{"compound": "α-quartz SiO2(0001) with 9.7 geminal silanols per nm²", "system": "C atom (in C3H10N, which has no bond to the surface; bonded to 3 H and N) of reacted HNEtMe (turned into C3H10N (with H from the slab, with no bond to the surface)), coverage 0.70 per nm²", "method": "r2SCAN ΔSCF on r2SCAN+rVV10 geometries", "remark": "its lab check passed, but had no case like this; other products may be lower", "carbon 1s ionisation energy referred to the adsorbate-free surface's vacuum level after calibration against a single measured line [eV]": 292.37}
{"compound": "clean Ru(0001) surface", "system": "C atom (in C2H6N; bonded to 3 H and N; one of 2 alike) of the adsorbed product of the step SiMe3(NMe2) → SiMe3* + NMe2*, coverage 0.99 per nm²", "method": "r2SCAN ΔSCF on r2SCAN+rVV10 geometries", "remark": "its lab check passed, but had no case like this; the product may have lower forms", "C 1s XPS peak position on a Fermi-referenced binding-energy scale calibrated with one measured line [eV]": 285.11}
{"compound": "fluorinated m-HfO2(-111) at a coverage of 18.3 F atoms nm⁻²", "system": "C atom (bonded to 3 H and N; one of 4 alike) of intact adsorbed SiMe2(NMe2)2, coverage 0.76 per nm²", "method": "HSE06 ΔSCF on r2SCAN+rVV10 geometries", "remark": "its lab check passed, but had no case like this; the surface is metastable, as it has a lower form; a bond of the surface opens", "carbon 1s ionisation energy referred to the adsorbate-free surface's vacuum level after calibration against a single measured line [eV]": 293.01}